Computed values

compound, system, theory, remark, segregation energy from a substitutional site in bulk RuAl (negative if bound) [eV]
Ti in place of Al at the Σ = 9 (221) symmetric tilt grain boundary (tilt axis [11̄0]) in CsCl-type RuAl, "solute swapped for an Al atom 2.6 Å from the plane of the boundary, one per 0.80 nm² of boundary area", r²SCAN, not checked against measurements, 0.24